First-principles data

[r2SCAN+rVV10] a shorted capacitor of tetragonal (P4mm) PbZr0.5Ti0.5O3 (001) between Ir-ended IrAl(001) electrodes, 17 cation planes thick, ending in PbO, ordered alloy, CsCl-type IrAl strained to fit the film, abrupt single-domain model, planes counted from the interface that the polarization points away from (remark: not checked against measurements; the electrode is strained by up to 5.7%): mean Bader charge per cation in cation plane 7 = 1.40 e, mean Bader charge per cation in cation plane 8 = 2.45 e, mean Bader charge per cation in cation plane 9 = 1.40 e, mean Bader charge per cation in cation plane 10 = 2.45 e, mean Bader charge per cation in cation plane 11 = 1.40 e, mean Bader charge per cation in cation plane 12 = 2.45 e
[r2SCAN+rVV10] a shorted capacitor of polar (Pca21) ZrO2 (001) between W(110) electrodes, 8 cation planes thick, bcc W strained to fit the film, abrupt single-domain model, polarization counted from cubic fluorite, with 1/2 O added for each outermost cation at its top interface, polarized away from the top interface, planes counted from the interface that the polarization points away from (remark: not checked against measurements): mean Bader charge per cation in cation plane 7 = 2.67 e, mean Bader charge per cation in cation plane 8 = 2.28 e
[r2SCAN+rVV10] polar o-Hf₀.₅Zr₀.₅O₂(001) (space group Pca2_1) between ZrN(001) electrodes in short circuit, 8 cation layers, ordered alloy, rock-salt ZrN pseudomorphic to the film, abrupt, single domain, P = 0 for cubic fluorite, layers numbered from the interface the polarization points away from (remark: not checked against measurements): mean Bader charge per cation in cation plane 7 = 2.66 e, mean Bader charge per cation in cation plane 8 = 2.38 e
[r2SCAN+rVV10] (0001)-oriented wurtzite Al₀.₆₇Sc₀.₃₃N between short-circuited titanium-terminated TiN(111) electrodes, 8 cation planes thick, ordered alloy with zigzag chains of the rarer cation, rock-salt TiN strained to fit the film, single domain, with 1/3 F added for each outermost cation at its top interface, polarized toward the top interface, planes counted from the interface that the polarization points away from (remark: not checked against measurements; the electrode is strained by up to 5.6%): mean Bader charge per cation in cation plane 7 = 2.23 e, mean Bader charge per cation in cation plane 8 = 1.99 e
[r2SCAN+rVV10] short-circuited TiN(111)/Hf₀.₅Zr₀.₅O₂(001)/TiN(111) capacitor with a polar Pca2_1 film and N-terminated electrodes, 8 cation planes thick, ordered alloy, rock-salt TiN strained to fit the film, abrupt single-domain model, polarization counted from cubic fluorite, with 1 O added for each outermost cation at its top interface, polarized away from the top interface, planes counted from the interface that the polarization points away from (remark: not checked against measurements; an electrode reconstructed): mean Bader charge per cation in cation plane 7 = 2.67 e, mean Bader charge per cation in cation plane 8 = 2.60 e
[r2SCAN+rVV10] (0001)-oriented wurtzite Al₀.₆₇Sc₀.₃₃N sandwiched between bottom W(110) and top Al(111) in short circuit, 8 cation planes thick, ordered alloy with zigzag chains of the rarer cation, bcc W and fcc Al strained to fit the film, abrupt single-domain model, polarized toward the top interface, planes counted from the interface that the polarization points away from (remark: not checked against measurements): mean Bader charge per cation in cation plane 7 = 2.22 e, mean Bader charge per cation in cation plane 8 = 2.05 e
[r2SCAN+rVV10] a shorted capacitor of tetragonal (P4mm) KNbO3 (001) between Ru-ended RuAl(001) electrodes, 16 cation planes thick, ending in NbO2 below and KO above, CsCl-type RuAl strained to fit the film, abrupt single-domain model, polarized toward the top interface, planes counted from the interface that the polarization points away from (remark: not checked against measurements; the electrode is strained by up to 5.8%): mean Bader charge per cation in cation plane 7 = 2.86 e, mean Bader charge per cation in cation plane 8 = 0.83 e, mean Bader charge per cation in cation plane 9 = 2.86 e, mean Bader charge per cation in cation plane 10 = 0.83 e, mean Bader charge per cation in cation plane 11 = 2.86 e, mean Bader charge per cation in cation plane 12 = 0.83 e